Computed values

monoclinic IrCoCu4Al6 intermetallic (P2/m, monoclinic), under 12 GPa / PBE / theoretical VBM–CBM gap: 0.0 eV
orthorhombic BC2O (P2221, orthorhombic) / PBE / cell volume per atom: 7 Å^3/atom